Within ωB97M-V/SMD//B3LYP-D4, bond-breaking attack by aqueous OH⁻, with N(CH3)4⁺ present, on the Si–C bond of the low-k SiOCH model cluster SiF3–CH3 (with 3 extra water molecules treated explicitly, 1 mol L⁻¹ preassembled etchant, via an associative pathway) (remark: this method missed its lab check) is found to have a Gibbs energy barrier at 25 °C (largest rise from the reactants or any minimum reached first) of 145.8 kJ/mol and a log10 of the Eyring rate per bond in s⁻¹ (25 °C, 1 mol/L of preassociated etchant) of -12.8. interstitial O impurity at a Σ17 asymmetric high-angle grain boundary in bcc Mo (61.9°, (1 -5 5)/(-7 -1 1)) (MLIP stability rank 57/60 (rank 1 most stable), solute coverage 0.71 atoms/nm²) was studied in r2SCAN (remark: not checked against measurements), where its segregation energy from its most stable site in bulk Mo (negative if bound) equals -0.53 eV. An O atom (bonded to 1 Ga and 2 Zn; 3.11 Å from the defect) at an O vacancy holding one H (charge -1; as H on metal; the missing O was bonded to 2 Ga and 2 Zn; nearest metals Ga at 1.3 Å, Zn at 1.8 Å, Zn at 2.1 Å, Zn at 3.2 Å and Zn at 3.4 Å) in non-crystalline Ga-Zn oxide of metal composition Ga:Zn = 1:1 was studied in r2SCAN (remark: such values missed their lab check; a learned potential made the glass; metals trap two of the electrons, and in HSE06 such forms are almost never as stable as charge +1), where its quadrupole coupling C_Q of ¹⁷O equals 4.64 MHz and its field-gradient asymmetry η equals 0.84. Within ωB97M-V//ωB97X-D3(BJ), SH elimination from gaseous ScCl2(SH)⁺ yielding ScCl2⁺ (remark: not checked against measurements) is found to have a dissociation energy at 0 K of 1.42 eV. Within r²SCAN+rVV10, coherently strained Ag on Pt(100) (remark: this method missed its lab check on wetting) is found to have an energy per atom to add monolayer 1 from the unstrained bulk metal (negative if it wets) of -0.54 eV, an energy per atom to add monolayer 2 from the unstrained bulk metal of -0.04 eV, an energy per atom to add monolayer 3 from the unstrained bulk metal of 0.00 eV, a change in surface energy from the first monolayer, against the bulk metal of -1.12 J/m², a binding energy per atom of the first monolayer against free atoms (positive if bound) of 3.71 eV and an energy per atom to bury the first monolayer under the substrate's top layer of 0.58 eV. Si on Be's site in wurtzite BeO (P63mc) (charge +2, no free-carrier scattering, averaged over directions) was studied in PBEsol (partly with r²SCAN force constants) + T-matrix and Boltzmann transport (remark: the same calculation in r2SCAN missed its lab check on dopants that give free carriers; the defect's scattering is probably a little low; the force constants are rough), where its lattice thermal conductivity at 300 K (1e17 defects/cm³) equals 371 W/(m K), its lattice thermal conductivity at 300 K (1e18 defects/cm³) equals 367 W/(m K), its lattice thermal conductivity at 300 K (1e19 defects/cm³) equals 335 W/(m K), its lattice thermal conductivity at 300 K (1e20 defects/cm³) equals 205 W/(m K) and its lattice thermal conductivity at 300 K (1e21 defects/cm³) equals 82.4 W/(m K). an extra H atom in amorphous Ti42Si8N50 (in one cell, at the highest saddle of the easiest endless path, with nearby atoms N 1.24, Ti 1.89, Ti 1.91, Ti 1.95 Å away, without zero-point energy) was studied in PBEsol on rescaled r²SCAN geometries (remark: not checked against measurements; for H in metallic glasses such barriers are mostly above the measured ones; a learned potential made the glass), where its activation energy of permeation (per atom, from H2 gas) equals 1.26 eV and its activation energy of diffusion equals 1.64 eV. Within rev-vdW-DF2, the bond scission of adsorbed CH2NCH that gives CH2N* and CH* on Si-terminated MoSi2(112) with the tetragonal crystal structure (remark: not checked against measurements; the surface itself rearranges) is found to have a reaction energy (each species adsorbed separately) of -0.59 eV. Ce on the Hf sublattice at the 180° domain boundary on (100) in polar orthorhombic HfO2 (Pca2_1, No. 29) (tetragonal mode preserved across the wall, polar layers in registry, charge state 0, defect at (0, 0, 0) in the nonpolar parent cell, one defect per 51 Å² of wall) was studied in HSE06 on r²SCAN+rVV10 geometries (remark: not checked against measurements), where its size of its energy difference between the two domains equals 0.004 eV. A substitutional Na impurity at the Ga site in AsGa was studied in HSE06 (remark: spin-orbit coupling matters here, and is left out; may be too deep), where its transition level above valence band (0/-1) equals 0.30 eV, its transition level below conduction band (0/-1) equals 1.06 eV, its transition level above valence band (-1/-2) equals 0.70 eV and its transition level below conduction band (-1/-2) equals 0.66 eV. Within LAK ΔSCF on r²SCAN geometries, an O atom (neighbours Zn at 2.00 Å (which has 4 O), In at 2.10 Å (5 O), In at 2.11 Å (6 O), Zn at 2.13 Å (4 O); 2.59 Å from the defect) at an O vacancy (charge 0; the missing O was bonded to 2 In and 2 Zn; nearest metals In at 1.4 Å, Zn at 2.2 Å, Zn at 2.6 Å, Zn at 2.6 Å and In at 2.7 Å) in amorphous In-Ga-Zn oxide (In:Ga:Zn = 5:1:6) (remark: not checked against measurements; a learned potential made the glass) is found to have a core-level O 1s binding-energy shift (relative to its element's mean in the defect-free film) of 0.28 eV. Within r2SCAN, an O atom (bonded to 2 In and 2 Zn; 3.17 Å from the defect) at an O vacancy (charge 0; the missing O was bonded to 2 In and 2 Zn; nearest metals Zn at 1.7 Å, In at 1.7 Å, In at 2.3 Å, Zn at 3.0 Å and Ga at 3.5 Å) in amorphous In-Ga-Zn-O (In:Ga:Zn = 1:1:2) (remark: not checked against measurements; a learned potential made the glass; the structure isn't a minimum in HSE06; with the core hole its sign may differ) is found to have an initial-state O 1s binding-energy shift (relative to its element's mean in the defect-free film) of 0.08 eV and an initial-state O 1s binding-energy shift (relative to the same atom without the defect) of 0.01 eV.